crystal  symmetry  method  computed VBM–CBM gap [eV]
Ga$_2$AlBN$_4$  R3m, no. 160  r²SCAN0+SOC  5.22